CaGa2 [P6_3/mmc, hexagonal], +2% (0001) biaxial strain, out-of-plane dimension fixed; r²SCAN; mean density of states in a window of roughly ±0.2 eV centred on EF: 0.100 states/eV per atom; strain-induced change in total energy: 8.123 meV/atom; avg. in-plane stress (+ = tension): 2.898 GPa
NiSBr, ultrathin sheet, uniaxial strain of +6% parallel to the shortest primitive vector; rSCAN; mean density of states in a window of roughly ±0.2 eV centred on EF: 0.646 states/eV per atom
CoCuAl [Imma, orthorhombic]; GGA-PBEsol; mean density of states in a window of roughly ±0.2 eV centred on EF: 0.609 states/eV per atom; electron spin polarization in an energy window around EF: -30.45 %; largest atomic spin magnetic moment: 0.935 μ_B
ZnTe [P6_3/mmc, hexagonal]; LDA; mean density of states in a window of roughly ±0.2 eV centred on EF: 0.308 states/eV per atom; average Fermi velocity: 5.205 10⁵ m/s
TaHf2C3 [P-3m1, trigonal], at the lattice parameters of TaNb2C3; GGA-PBEsol; mean density of states in a window of roughly ±0.2 eV centred on EF: 0.222 states/eV per atom; direction-averaged ωp: 5.377 eV; ωp (basal plane): 5.357 eV; Drude plasma energy ħω_p along the c axis: 5.418 eV; directionally averaged resistivity–mean free path product: 12.78 10⁻¹⁶ Ω m²; product of resistivity and electron mean free path in the ab plane: 12.86 10⁻¹⁶ Ω m²
Hf3Zr2N5 [R-3m, rhombohedral]; GGA-PBEsol; mean density of states in a window of roughly ±0.2 eV centred on EF: 0.317 states/eV per atom
HfTe2 [P-3m1]; PBE+D3(BJ); mean density of states in a window of roughly ±0.2 eV centred on EF: 0.297 states/eV per atom; average Fermi velocity: 5.126 10⁵ m/s
HfNbN2 [C2/m, monoclinic]; MS2; mean density of states in a window of roughly ±0.2 eV centred on EF: 0.216 states/eV per atom
InGaO3 [R3m, rhombohedral], at the lattice parameters of InAlO3; SCAN (remark: doubtful); mean density of states in a window of roughly ±0.2 eV centred on EF: 0.093 states/eV per atom
WNbS2Se2 [P3m1, trigonal], biaxially strained by +1.5% in the (0001) plane; PBE+D3(BJ); mean density of states in a window of roughly ±0.2 eV centred on EF: 0.479 states/eV per atom; strain-induced change in total energy: 5.834 meV/atom; avg. in-plane stress (+ = tension): 3.381 GPa
SiC [P-6m2, hexagonal]; GGA-PBEsol; mean density of states in a window of roughly ±0.2 eV centred on EF: 0.285 states/eV per atom; average Fermi velocity: 10.90 10⁵ m/s; energy relative to the P3m1 phase: 1206 meV/atom
SrPtSb [P-6m2, hexagonal], biaxially strained by +1.5% in the (0001) plane; PBE+SOC; mean density of states in a window of roughly ±0.2 eV centred on EF: 0.488 states/eV per atom; average Fermi velocity: 5.793 10⁵ m/s
FeB-type HfSi, -2% [100] uniaxial strain; LAK; mean density of states in a window of roughly ±0.2 eV centred on EF: 0.197 states/eV per atom
BaSr4 [R-3m, rhombohedral]; rev-vdW-DF2; mean density of states in a window of roughly ±0.2 eV centred on EF: 1.211 states/eV per atom
Sn2SSe3 [P3m1], on the lattice of W2SSe3; LDA; mean density of states in a window of roughly ±0.2 eV centred on EF: 0.516 states/eV per atom
PtNiSi2 [Pmc2_1, orthorhombic], shear strain of +1.5% between the [100] and [010] directions; GGA-PBEsol; mean density of states in a window of roughly ±0.2 eV centred on EF: 0.233 states/eV per atom; strain-induced change in total energy: 1.016 meV/atom; shear stress σs: 1.627 GPa
MoTaS3Se [P3m1]; r²SCAN+rVV10; mean density of states in a window of roughly ±0.2 eV centred on EF: 0.392 states/eV per atom
MoB2 [P63/mmc], +3% biaxial strain in the (11-20) plane; GGA-PBE; mean density of states in a window of roughly ±0.2 eV centred on EF: 0.218 states/eV per atom; strain-induced change in total energy: 35.04 meV/atom; avg. in-plane stress (+ = tension): 19.12 GPa
SrNi2Ge2 [I4/mmm, tetragonal], pressure: 3 GPa; AM05; mean density of states in a window of roughly ±0.2 eV centred on EF: 0.652 states/eV per atom
HfZrSe2Te2 [P-3m1, trigonal], biaxially strained by -1.5% in the (0001) plane; LDA; mean density of states in a window of roughly ±0.2 eV centred on EF: 0.268 states/eV per atom
PtGeSTe [R3m, rhombohedral]; r²SCAN; mean density of states in a window of roughly ±0.2 eV centred on EF: 0.497 states/eV per atom; average Fermi velocity: 8.514 10⁵ m/s
SiGe2C [P-4m2, tetragonal], +0.5% [100] uniaxial strain; GGA-PBEsol; mean density of states in a window of roughly ±0.2 eV centred on EF: 0.071 states/eV per atom; strain-induced change in total energy: 0.195 meV/atom; applied uniaxial stress (σ > 0 for tension): 0.878 GPa
NaMnCl4 [Cmmm, orthorhombic]; PW91; mean density of states in a window of roughly ±0.2 eV centred on EF: 0.243 states/eV per atom; electron spin polarization in an energy window around EF: 100 %; largest atomic spin magnetic moment: 3.653 μ_B
ScAl2As3 [P-6m2]; GGA-PBE; mean density of states in a window of roughly ±0.2 eV centred on EF: 0.229 states/eV per atom
AgBSi [P6_3/mmc, hexagonal], pressure: 7.5 GPa; optB86b-vdW; mean density of states in a window of roughly ±0.2 eV centred on EF: 0.146 states/eV per atom
Cs2HgInBr6 [P4/mmm, tetragonal]; GGA-PBEsol (remark: doubtful); mean density of states in a window of roughly ±0.2 eV centred on EF: 0.107 states/eV per atom
CdI2-type FeBr2, under uniaxial strain of +1% in the [11-20] direction, other dimensions fixed; rev-vdW-DF2; mean density of states in a window of roughly ±0.2 eV centred on EF: 0.965 states/eV per atom; average Fermi velocity: 1.198 10⁵ m/s; electron spin polarization in an energy window around EF: -100 %; largest atomic spin magnetic moment: 3.454 μ_B; strain-induced change in total energy: 0.453 meV/atom; applied uniaxial stress (σ > 0 for tension): 0.637 GPa [experiment: unstrained FeBr2 (CdI2 type, P-3m1): ordered moment = 4.4 μB (for Fe, extrapolated to 0 K)]
ReTe2 [P-3m1, trigonal]; revPBE; mean density of states in a window of roughly ±0.2 eV centred on EF: 0.624 states/eV per atom; average Fermi velocity: 3.559 10⁵ m/s; electron spin polarization in an energy window around EF: 60.12 %; largest atomic spin magnetic moment: 0.987 μ_B
TaWS2Te2 [Cm, monoclinic], under uniaxial strain of +3% in the [010] direction, other dimensions fixed; optB88-vdW; mean density of states in a window of roughly ±0.2 eV centred on EF: 0.597 states/eV per atom
MnFe3 [P4/mmm, tetragonal]; optB88-vdW; mean density of states in a window of roughly ±0.2 eV centred on EF: 1.034 states/eV per atom; average Fermi velocity: 2.468 10⁵ m/s; electron spin polarization in an energy window around EF: 42.04 %; largest atomic spin magnetic moment: 2.224 μ_B
HfZrN2 [P-6m2, hexagonal]; GGA-PBE; mean density of states in a window of roughly ±0.2 eV centred on EF: 0.265 states/eV per atom
WSe3 [P4/nmm, tetragonal]; optB88-vdW (remark: doubtful: it relaxed to a cell whose proportions differ from the given one's by over 8%); mean density of states in a window of roughly ±0.2 eV centred on EF: 0.333 states/eV per atom; elastic stiffness constant C11: 71.41 GPa; elastic stiffness constant C12: 44.38 GPa; elastic stiffness constant C13: 8.05 GPa; elastic stiffness constant C33: 18.95 GPa; elastic stiffness constant C44: -0.11 GPa